When wurtzite AlN alloyed with In and La at 16.7% and 16.7% of the cation sites, respectively (fully relaxed Al32In8La8N48 supercell, one special quasi-random structure) is calculated with r2SCAN+rVV10, the ECN(N) is 3.3 and the average bond distance of N to its bonded neighbors is 1.954 Å.